1. FeCoB₂ (space group Pmn2₁), (001) plane strained biaxially by +3%: GGA-PBEsol distance from B to its farthest first-shell neighbor 1.837 Å, strain perpendicular to the (001) plane -2.247 %
2. AlB₃N₄ (space group Pmm2): rev-vdW-DF2 distance from B to its farthest first-shell neighbor 1.501 Å
3. Ga₂AlBAs₄ (space group Pm), at p = 6 GPa: GGA-PBE distance from B to its farthest first-shell neighbor 2.186 Å, volume strain ε_V -6.732 %
4. RuB2 (space group Pmmn): GGA-PBEsol distance from B to its farthest first-shell neighbor 1.872 Å
5. B₃N₂P (space group Cm), +1.2% strain applied along the [010] axis: GGA-PBEsol distance from B to its farthest first-shell neighbor 1.679 Å, mean transverse strain ε_trans -0.137 %
6. AlB5P6 (space group Amm2), at 1 GPa: PBE+D3(BJ) distance from B to its farthest first-shell neighbor 1.937 Å, volume strain ε_V -3.217 %
7. B₄As₃Sb (space group Cm), (001) plane strained biaxially by -2%: GGA-PBEsol distance from B to its farthest first-shell neighbor 2.213 Å, strain perpendicular to the (001) plane 0.895 %
8. Co₄B₃ (space group C2/c), (100) plane strained biaxially by -1.5%: GGA-PBE distance from B to its farthest first-shell neighbor 2.297 Å, strain perpendicular to the (100) plane 1.187 %
9. Al₃B₅N₈ (space group Cm), +1% strain applied along the [100] axis: r²SCAN distance from B to its farthest first-shell neighbor 1.736 Å, mean transverse strain ε_trans -0.196 %
10. GaAl₂B₃N₆ (space group Cm), -0.75% strain applied along the [010] axis: PBE+D3(BJ) distance from B to its farthest first-shell neighbor 1.563 Å, mean transverse strain ε_trans 0.085 %